Task: estimate the derived from the RPA on a second structure type (on r2SCAN's orbitals) result for half-Heusler BiPtSc.
Answer: absolute RPA energy difference from the PbFCl-type form 230 meV per atom